First-principles data

| formula | space group | system | functional | remark | net moment [μB/atom] |
|---|---|---|---|---|---|
| Mn3Co | I4/mmm | (100) surface, 3.5 Å film | DFT-HSE06 | - | 3.60 |
| Mn2Ga2Si | - | (0001) thin film, roughly 10 angstroms thick, using the ordered phase's crystallographic axes | vdW-DF-cx | - | 0.76 |
| Co3Ag | Pmmn | - | DFT-HSE06 | - | 1.59 |
| NiS6F2 | C2/m, monoclinic | 2D sheet, 2-layer slab | rVV10 | not the ground state | 0.22 |
| HfZrTiVTe8 | Cm | - | v2-sregTM | - | 0.12 |
| FeIr2Ni | I-4m2 | (100) surface, 3.6 Å film | DFT-r2SCAN | - | 1.09 |
| Fe2Pt2PdNi2 (001) surface | C2/m, monoclinic | slab thickness = 11.7 Å | rMS-RPBEl | - | 1.31 |
| MnFe4 | Fmmm, orthorhombic | - | AM05 | - | 1.85 |
| YMnNiGe2 | I-4m2, tetragonal | - | DFT-HSE06 | - | 0.88 |
| NiFe (101) surface | I41/amd, tetragonal | slab thickness = 12.5 Å | DFT-HSE06 | - | 2.01 |
| Co7Ge3 | C2/m, monoclinic | - | DFT-HSE06 | - | 1.00 |
| NdTiGe (001) surface | P4/nmm, tetragonal | slab thickness = 7.8 Å | DFT-PBEsol | - | 1.31 |
| Co3Pt3Ni2 (010) surface | Immm, orthorhombic | slab thickness = 9.3 Å | DFT-HSE06 | doubtful: the cells may be in different spin or electronic states, so their differences needn't come from the stated change | 1.17 |
| MnAgAl2 | P4/mmm, tetragonal | - | r2SCAN+SOC | - | 0.72 |
| MgLa2VO6 | R-3 | (11-20) surface, 11.1 Å film | DFT-PBEsol | - | 0.10 |
| U2Co2In | P4/mbm | (100) surface, 14.6 Å film | DFT (LDA) | - | 0.20 |
| Sr2CoTcO6 | I4/m | (100) surface, 5.5 Å film | N12 | not the ground state | 0.20 |
| SrIr2O6 | P-31m | - | PBEsol+SOC | - | 0.00 |
| rock-salt CrN | Fm-3m | - | DFT-PBEsol | not the ground state | 0.93 |
| RbKMn2Cl6 | Cmmm | - | PBEsol+SOC | - | 1.00 |
| Mn4Co5Cu3Al4 | P-43m, cubic | - | DFT-PBEsol | - | 1.03 |
| EuCa6 | R-3, rhombohedral | - | DFT-PBEsol | - | 1.06 |
| Ag2RuBr6 | R-3, rhombohedral | 2D sheet, 2-layer slab | HISS | - | 0.22 |
| NbV2Ga2 | - | (001) thin film, thickness ≈ 10 Å, indexed as {110} in the underlying tetragonal cell | DFT (LDA) | - | 0.18 |